compound & symmetry & system & method & result \\
\hline
(100)-oriented ordered TiSi0.5Ge0.5 surface & No. 12 & 8.7 Å film & DFT (PBEsol) & density of electronic states g(E) within roughly 0.2 eV on either side of the Fermi level 0.758 states/eV per atom \\
TiGaSb & No. 43 & - & DFT (PBEsol) & volume per atom 18.0 Å³ per atom \\